Calculated properties

compound, space group, theory, density of states within about 0.4 eV of the Fermi energy [states/eV per atom], highest spin moment of any atom [μ_B]
Ba3ScTi2O9, No. 164, r2SCAN, 0.465, 0.102